DFT results

*CH3CHC(O)CHCCHC → *CH2CHC(O)CHCCHC + *H over Ru(0001) by rev-vdW-DF2 (remark: not checked against measurements) => reaction energy at infinite separation of the adsorbed species -0.52 eV
a-SiO2 substrate with 4.1 Si-CH3 sites per square nanometre, RuO4 adsorbed, 1.45 nm² periodic slab, gas held at 10 Pa by transition-state theory on HSE06-D3(BJ)//r2SCAN+rVV10 (remark: not checked against measurements; a lower, reacted state exists; one patch of a glass that a learned potential made; the slab may have a lower form) => log10 of the equilibrium fractional coverage by the intact molecule at 250 °C, ignoring reactions -5.8
adsorbate-free Si(100) with buckled Si-Si dimers in a p(2×2) arrangement, S atom (bonded to H and C, and to Si of the surface) of intact adsorbed BuSH, coverage 0.85 × 10¹⁴ cm⁻² by HSE06 ΔSCF on r2SCAN+rVV10 geometries (remark: its lab check passed, but had no case like this) => S 2p3/2 BE (vs. E_vac of the adsorbate-free surface, one-point calibration to experiment) 169.45 eV
gas-phase formation of SiH2ICH2CH3 and Zn(C2H5)I from SiH2I2 and Zn(C2H5)2 via ligand exchange by PW6B95-D3(BJ)//ωB97X-D3(BJ) (remark: not checked against measurements) => H(products) − H(reactants) at 298 K -118.3 kJ/mol
anatase TiO2 (100) (bulk I41/amd, free-standing slab, 3 cation layers), no adsorbates by one-shot HSE06 on r2SCAN+rVV10 orbitals and geometries (remark: this method missed its lab check; it may have no barrier to the lower form; only metastable; the k-mesh can miss a band edge) => ionisation potential from the bulk valence band maximum averaged over the two faces 7.76 eV
one Li atom on free-standing monolayer 1H-MoS2 with two S vacancies, one in each face and as close as they can be, at 2% biaxial tension by rev-vdW-DF2 on r2SCAN+rVV10 geometries (remark: the same calculation in r2SCAN+rVV10 missed its lab check) => depth of the deepest binding site below the free-atom energy (positive if bound) 2.57 eV, ΔE_min (ref. adatom on pristine sheet) -0.54 eV
gas-phase reaction AlEt3(NHMe2) → AlEt3 + HNMe2 by a collision-limit estimate on r2SCAN-D4//PBE0-D3(BJ) (remark: not checked against measurements) => maximum possible log10 k∞ at 200 °C, k∞ in s⁻¹ 6.3, maximum possible log10 k∞ at 300 °C, k∞ in s⁻¹ 8.4, maximum possible log10 k∞ at 400 °C, k∞ in s⁻¹ 9.9
β-Si3N4(0001) with 6.0 OH and 6.0 NH per nm², reaction O-H* + RuCpEt(CO)2 → O-Ru(C5H5)(CO)2* + C2H6 (RuCpEt(CO)2 = dicarbonyl(cyclopentadienyl)(ethyl)ruthenium), 1.50 nm² cell by r2SCAN+rVV10 (remark: not checked against measurements; the slab has a lower form) => reaction energy from the separated reactants to the adsorbed products -1.06 eV, ΔE_rxn (separated reactants → separated products) -0.78 eV, by-product desorption energy 0.28 eV